Simulation summary

r²SCAN predicts that orthorhombic LaBiAl2O6 (space group Imm2, no. 44) (temp. 600 K) has a lattice thermal conductivity (a) of 2.8 W/(m K), a lattice thermal conductivity (b) of 2.6 W/(m K) and a lattice thermal conductivity (c) of 2.6 W/(m K).
HSE06 with spin–orbit coupling predicts that holes in the valence band of trigonal SrZn2N2 (space group P-3m1, no. 164) has a highest power factor over relaxation time (300 K) of 11 ×10¹⁰ W/(m K² s), a highest power factor over relaxation time (600 K) of 36 ×10¹⁰ W/(m K² s) and a highest power factor over relaxation time (900 K) of 65 ×10¹⁰ W/(m K² s).
r²SCAN predicts that the N 1s core level of Ga3BN4 (space group Cm) (reference: TiN, in space group 225) has a binding energy from the valence band top of 396.09 eV, a binding energy shift of -1.08 eV, an initial state part of the shift of -2.11 eV and a screening part of the shift of 1.03 eV.
r2SCAN and r2SCAN+rVV10 gives tetragonal AgCuAl2Te4 (space group I-4, no. 82) a largest Pockels coefficient of 3.46 pm/V, a largest n3r of 80.7 pm/V and a largest n3r over the permittivity along the field of 8.25 pm/V.
r²SCAN predicts that monoclinic BaPt(AsO4)2 (space group C2/m, no. 12) has a mean on site force constant (Ba) of 75 N/m, a mean on site force constant (Pt) of 717 N/m, a mean on site force constant (As) of 737 N/m and a mean on site force constant (O) of 274 N/m.
r2SCAN with spin–orbit coupling gives orthorhombic Cu2CdSiTe2Se2 (space group Fmm2, no. 42) (remark: The undoped crystal's own electrons and holes change the coefficient by 10 μV/K or more up to 10¹⁸ per cm³ at 600 K and up to 10¹⁹ at 900 K, and the second set's often at heavier doping and lower temperature too. Those values, of which some even have their sign reversed, hang on the gap, and on giving electrons and holes the same relaxation time. r2SCAN usually makes a gap too narrow. HSE06 gives these bands a gap of 1.08 eV) a undoped conductivity over relaxation time (c, 300 K) of 3.9e-05 ×10¹⁸ per Ω m s, a undoped conductivity over relaxation time (c, 600 K) of 0.020 ×10¹⁸ per Ω m s and a undoped conductivity over relaxation time (c, 900 K) of 0.22 ×10¹⁸ per Ω m s.
r2SCAN and r2SCAN+rVV10 gives tetragonal Na4SnSe4 (space group P-42_1c, no. 114) an electronic permittivity of 4.45, an ionic permittivity of 3.80, a refractive index of 2.11, a birefringence of 0.019, a reflectance below the gap of 0.127 and an electronic polarisability of 30.3 Å³ per formula unit.
HSE06 with spin–orbit coupling predicts that holes in the valence band of cubic MgHg3S4 (space group P-43m, no. 215) has a Seebeck coefficient at 300 K (doping 1e+18 per cm³) of 619 μV/K, a Seebeck coefficient at 300 K (doping 1e+19 per cm³) of 421 μV/K, a Seebeck coefficient at 300 K (doping 1e+20 per cm³) of 226 μV/K and a Seebeck coefficient at 300 K (doping 1e+21 per cm³) of 72 μV/K.
r²SCAN gives brannerite cadmium metavanadate a highest phonon frequency of 969 cm-1, a highest longitudinal phonon frequency at gamma of 969 cm-1, a mean phonon frequency of 389 cm-1, a Debye temperature of the mean phonon frequency of 746 K, a widest phonon gap of 0 cm-1 and a zero point energy of 72.3 meV/atom.
r²SCAN predicts that tetragonal LiSr4Si4N8F (space group P4nc, no. 104) (temp. 600 K) has a frequency below which heat is carried in 100 nm grains (50%) of 82 cm-1 and a frequency below which heat is carried in 100 nm grains (90%) of 451 cm-1.
r²SCAN gives Zr2Pt2AlSb (space group I-42d) a powder d of 35.9 pm/V, a largest d with pump and harmonic polarised alike of 49.0 pm/V and a Miller ratio of 0.011 pm/V.
r2SCAN+U predicts that monoclinic La2FeGaO6 (space group P2_1/c, no. 14) (temp. 600 K) has a median free path (heat carriers) of 21 nm, a median speed (heat carriers) of 3.1 km/s and a median lifetime (heat carriers) of 5.7 ps.
r²SCAN gives L12 TiRh3 (temp. 600 K) a frequency below which heat is carried (50%) of 128 cm-1 and a frequency below which heat is carried (90%) of 182 cm-1.
r2SCAN and r2SCAN+rVV10 predicts that Ba2ZnAsN (space group P21/m) has a static dielectric constant of 22.1.
r²SCAN gives cubic NbIrSn (space group F-43m, no. 216) (temp. 600 K) a frequency below which heat is carried (50%) of 69 cm-1 and a frequency below which heat is carried (90%) of 167 cm-1.
PBEsol on HSE06 bands gives CB electrons in 1T-tin diselenide (space group P-3m1, no. 164) a drift mobility at 300 K (a) of 100 cm²/(V s) and a drift mobility at 300 K (c) of 75 cm²/(V s).